First-principles data

With r2SCAN, we obtain for half-Heusler SnCoV a V-projected mean phonon frequency of 227 cm-1, a Co-projected mean phonon frequency of 236 cm-1 and a Sn-projected mean phonon frequency of 160 cm-1. Calculations on HfZnCu₂S₄ (space group I4̄2m) with r2SCAN yield a Cu-projected mean phonon frequency of 111 cm-1, a Zn-projected mean phonon frequency of 141 cm-1, a Hf-projected mean phonon frequency of 120 cm-1 and a S-projected mean phonon frequency of 271 cm-1. With r2SCAN, we obtain for Mn₃Ge (space group Pmmn) a Mn-projected mean phonon frequency of 179 cm-1 and a Ge-projected mean phonon frequency of 166 cm-1. With r2SCAN, we obtain for B1 lithium chloride a Li-projected mean phonon frequency of 240 cm-1 and a Cl-projected mean phonon frequency of 150 cm-1. With r²SCAN+rVV10, we obtain for SnIn₂Se (space group I4̄2d) a first moment of the normalized phonon density of states of 116 cm-1, a first-moment Debye temperature of 223 K, a largest phonon band gap of 0 cm-1, a zero-point vibrational energy (ZPVE) of 21.6 meV per atom and a specific heat c_v at 298 K of 0.226 kJ/(kg K). With r2SCAN, we obtain for Ta₄MnS₈ (space group P6₃/mmc) a Mn-projected mean phonon frequency of 150 cm-1, a Ta-projected mean phonon frequency of 142 cm-1 and a S-projected mean phonon frequency of 306 cm-1. Calculations on InSc₂S₄ (space group Fd3̄m) with r2SCAN yield a Sc-projected mean phonon frequency of 193 cm-1, an In-projected mean phonon frequency of 115 cm-1 and a S-projected mean phonon frequency of 228 cm-1. Calculations on Zn₄P₆N₁₂Te (space group I4̄3m) with r2SCAN yield a Zn-projected mean phonon frequency of 179 cm-1, a P-projected mean phonon frequency of 588 cm-1, a N-projected mean phonon frequency of 671 cm-1 and a Te-projected mean phonon frequency of 126 cm-1.